Calculated properties

Task: estimate the SevenNet-0 (machine-learned potential) result for CdPbS2 [P4/mmm].
Answer: lowest optical phonon at the zone centre (negative if imaginary) -56.85 cm⁻¹

Task: estimate the PET-OMAD-S (machine-learned potential) result for TiSe [P63/mmc] (-1% uniaxial strain along [0001]).
Answer: lowest optical phonon at the zone centre (negative if imaginary) 178.9 cm⁻¹

Task: estimate the SG4 result for Ag2ZnGeS4 [I-42m].
Answer: lowest optical phonon at the zone centre (negative if imaginary) 43.92 cm⁻¹

Q: What does PBEsol give for two-layer pseudowollastonite (CaSiO3) [C2/c] (under biaxial strain of -1% in the (001) plane)?
A: The lowest optical phonon at the zone centre (negative if imaginary) is 73.01 cm⁻¹, the mean electronic relative permittivity is 2.925 and the long-wavelength refractive index (mean over directions) is 1.710.
Experiment gives unstrained CaSiO3 (pseudowollastonite, C2/c) a refractive index of 1.611 (at 589 nm).

Q: What does PBEsol give for KSnGaF6 [P312]?
A: The lowest optical phonon at the zone centre (negative if imaginary) is -61.56 cm⁻¹, the mean electronic relative permittivity is 2.721, the long-wavelength refractive index (mean over directions) is 1.649 and the birefringence (extraordinary less ordinary index) is -0.009.

Q: What does r²SCAN+D3(BJ)-ATM give for RbBa2O6At [R-3]?
A: The lowest optical phonon at the zone centre (negative if imaginary) is 64.62 cm⁻¹, the mean electronic relative permittivity is 3.514, the long-wavelength refractive index (mean over directions) is 1.874 and the birefringence (extraordinary less ordinary index) is -0.004.

Task: estimate the MACE-MPA-0 (machine-learned potential) result for InAu2Sb [Pm] (uniaxial [010] strain of -1.5%).
Answer: lowest optical phonon at the zone centre (negative if imaginary) 31.88 cm⁻¹

Task: estimate the PET-OMat-S (machine-learned potential) result for monoclinic NiP2 [C2/c] (under biaxial strain of +1.5% in the (010) plane).
Answer: lowest optical phonon at the zone centre (negative if imaginary) 118.5 cm⁻¹

Task: estimate the r2SCAN result for In4N3As [P3m1].
Answer: lowest optical phonon at the zone centre (negative if imaginary) 36.56 cm⁻¹

Q: What does PBEsol give for BaAg2MoS4 [I222] (remark: not the ground state)?
A: The lowest optical phonon at the zone centre (negative if imaginary) is -54.96 cm⁻¹.

Q: What does PBEsol give for orthorhombic BeSiN2 [Pna2_1]?
A: The lowest optical phonon at the zone centre (negative if imaginary) is 287.5 cm⁻¹.

Q: What does LDA give for L12 HfPt3 [Pm-3m] (-2.25% biaxial strain in the (001) plane)?
A: The lowest optical phonon at the zone centre (negative if imaginary) is 110.8 cm⁻¹.

Task: estimate the r2SCAN result for SnC [P4_2/mnm].
Answer: lowest optical phonon at the zone centre (negative if imaginary) 51.65 cm⁻¹, mean lattice thermal conductivity at 300 K 121.7 W/(m K), lattice thermal conductivity across the c axis at 300 K 108.3 W/(m K), lattice thermal conductivity along the c axis at 300 K 148.6 W/(m K) and mean lattice thermal conductivity at 300 K with a single isotope of each element 159.4 W/(m K)

Task: estimate the PET-OMAD-S (machine-learned potential) result for Cd2Pb2SeTe3 [R3m] (same cell size and shape as Cd2Hg2SeTe3).
Answer: lowest optical phonon at the zone centre (negative if imaginary) -31.76 cm⁻¹

Q: What does HSE06 give for ZnInGaHfN4 [Pm]?
A: The lowest optical phonon at the zone centre (negative if imaginary) is 97.45 cm⁻¹.

Task: estimate the r2SCAN result for Au3CuAg2 [C2/m] (uniaxial ε_[010] = +3%, ε⊥ = 0).
Answer: lowest optical phonon at the zone centre (negative if imaginary) 54.55 cm⁻¹

Task: estimate the PBEsol result for MnCuZn6 [P4/mmm] (+2% (001) biaxial strain, out-of-plane dimension fixed) (remark: doubtful: it relaxed to a cell whose proportions differ from the given one's by over 8%).
Answer: lowest optical phonon at the zone centre (negative if imaginary) 102.3 cm⁻¹

Task: estimate the PBEsol result for InGa4Al2P7 [R3m].
Answer: lowest optical phonon at the zone centre (negative if imaginary) 40.78 cm⁻¹

Q: What does PBEsol give for Ca4H6BrCl [C2/m]?
A: The lowest optical phonon at the zone centre (negative if imaginary) is 98.37 cm⁻¹, the mean electronic relative permittivity is 5.066 and the long-wavelength refractive index (mean over directions) is 2.251.

Task: estimate the HSE06 result for Nb3Rh [Pm-3n] (under biaxial strain of +1% in the (111) plane).
Answer: lowest optical phonon at the zone centre (negative if imaginary) 108.4 cm⁻¹

Task: estimate the SOGGA result for Sc2O2ClBr [P4mm].
Answer: lowest optical phonon at the zone centre (negative if imaginary) 51.89 cm⁻¹, mean electronic relative permittivity 4.583, long-wavelength refractive index (mean over directions) 2.141 and birefringence (extraordinary less ordinary index) -0.304

Q: What does r2SCAN give for RbLi2BiBr3Cl3 [P1]?
A: The lowest optical phonon at the zone centre (negative if imaginary) is 38.02 cm⁻¹, the mean electronic relative permittivity is 2.927 and the long-wavelength refractive index (mean over directions) is 1.711.

Q: What does r²SCAN+D3(BJ) give for ZrSn2Se4Te2 [P3m1]?
A: The lowest optical phonon at the zone centre (negative if imaginary) is 16.41 cm⁻¹.

Q: What does rigid-ion Morse (force field) give for B8 BaO (under biaxial strain of -2% in the (11-20) plane)?
A: The lowest optical phonon at the zone centre (negative if imaginary) is 87.94 cm⁻¹.

Q: What does PBEsol give for BaCdBO3F [P-6] (on the lattice of BaZnBO3F)?
A: The lowest optical phonon at the zone centre (negative if imaginary) is 38.82 cm⁻¹, the mean electronic relative permittivity is 3.334, the long-wavelength refractive index (mean over directions) is 1.826 and the birefringence (extraordinary less ordinary index) is -0.050.

Q: What does PBEsol give for Ca3La4O9 [R32]?
A: The lowest optical phonon at the zone centre (negative if imaginary) is -86.56 cm⁻¹, the mean electronic relative permittivity is 4.186, the long-wavelength refractive index (mean over directions) is 2.046 and the birefringence (extraordinary less ordinary index) is -0.013.

Task: estimate the PBEsol result for Au2SnSb [R-3m] (+1.5% (11-20) biaxial strain, out-of-plane dimension fixed).
Answer: lowest optical phonon at the zone centre (negative if imaginary) 73.78 cm⁻¹

Task: estimate the PBEsol result for ZrScRh10 [C2/m] (uniaxial [100] strain of -0.75%).
Answer: lowest optical phonon at the zone centre (negative if imaginary) 93.83 cm⁻¹

Q: What does r2SCAN give for AlBN2 [P3m1] (P = 2.5 GPa)?
A: The lowest optical phonon at the zone centre (negative if imaginary) is 318.3 cm⁻¹, the mean lattice thermal conductivity at 300 K is 28.50 W/(m K), the lattice thermal conductivity across the c axis at 300 K is 22.04 W/(m K), the lattice thermal conductivity along the c axis at 300 K is 41.41 W/(m K) and the mean lattice thermal conductivity at 300 K with a single isotope of each element is 28.72 W/(m K).

Q: What does rev-vdW-DF2 give for In3SbTe2 [Immm] (P = 2 GPa)?
A: The lowest optical phonon at the zone centre (negative if imaginary) is 40.41 cm⁻¹.

Q: What does PET-MAD-S 1.6 (machine-learned potential) give for Hf2TiAg [P4/mmm]?
A: The lowest optical phonon at the zone centre (negative if imaginary) is 87.94 cm⁻¹.

Q: What does PBEsol give for Mg2CdZn2O5 [I-4m2]?
A: The lowest optical phonon at the zone centre (negative if imaginary) is 65.85 cm⁻¹.